{"compound": "diamond cubic Si", "space_group": "Fd-3m", "system": "substitutional Ni impurity, charge -1, spin 1/2, about Cs symmetry, nucleus: Si with 1 Ni at 2.23 Å and 3 Si at 2.31 to 2.40 Å, 2.23 Å from the atom with the most spin", "method": "HSE06", "remark": "not the lowest state that a search found; the ground state is unsure; the isotropic part lacks core polarization", "²⁹Si principal hyperfine coupling constant (smallest in magnitude) [MHz]": 28.2, "²⁹Si principal hyperfine coupling constant (intermediate in magnitude) [MHz]": 28.4, "²⁹Si A-tensor eigenvalue of greatest magnitude [MHz]": 39.1}